First-principles data

Within r²SCAN+rVV10 with independent particles and HSE06's gap, where absorption reaches 1 per μm, TeBr2Cl2 (I-42m) (remark: by direct transitions alone, 0.04 eV above the indirect gap) is found to have a threshold energy hν for an absorption coefficient of 1 per micron of 3.52 eV.